{"formula": "monoclinic V2GaO6", "sg": "#14", "case": "double counting: following, bands: r2scan, kelvin: 600", "xc": "r2SCAN+DMFT at 600 K", "magnetic ions' share of the states at the poorer edge of the gap by DMFT, taken as 0 if there is no gap or a wide band sets it [%]": 0.00}
{"formula": "triclinic In6Cs8Si7O26", "sg": "#1", "xc": "r2SCANh", "theoretical band gap [eV]": 3.18}